{"formula": "TiYN", "sg": "P4/nmm", "xc": "DFT (r2SCAN)", "density of states within about 0.2 eV of the Fermi level [states/eV per atom]": 0.684}